Calculated properties

crystal & space group & functional & remark & atomic volume [Å³/atom] \\
\hline
Sc$_4$CoCu$_3$ & No. 123 & r²SCAN & - & 16.6 \\
Sc$_4$Pd$_2$AgIn & No. 166 & GGA-PBEsol & - & 18.9 \\
ordered PtSe$_{1.5}$Te$_{0.5}$ & No. 1 & rVV10 & - & 23.0 \\
BiSbS$_3$ & No. 12 & DFT-LDA & - & 23.2 \\
Zr$_5$MnSb$_2$ & No. 140 & r²SCAN & doubtful & 21.5 \\
Zr$_2$TiZn$_3$ & No. 123 & r2SCAN+SOC & - & 17.3 \\
BaLaS$_2$F & No. 129 & GGA-PBEsol & - & 25.1 \\
BeCd3HgS5 & P1 & HSE & - & 22.8 \\
SnPbSi$_4$Ge$_6$ & No. 5 & GFN1-xTB (tight binding) & - & 25.0 \\
Co4Ni3 & P63/m & r²SCAN & - & 10.6 \\
NaLi$_2$TeF & No. 123 & WC & - & 16.9 \\
RuBiAs & No. 14 & GGA-PBEsol & - & 20.8 \\